DFT results

- Ca4Sb3 (space group Pbam): r2SCAN+rVV10 formation energy per atom -1.21 eV/atom
- BaMnH2Cl8 (space group C2/m): r2SCAN+U+rVV10 formation energy per atom -1.29 eV/atom
- zirconium zinc antimonide (Zr5ZnSb2) (space group I4/mcm): r2SCAN formation energy per atom -0.67 eV/atom
- C16H13AuCl4N2 (space group Pc): r2SCAN+rVV10 formation energy per atom -0.11 eV/atom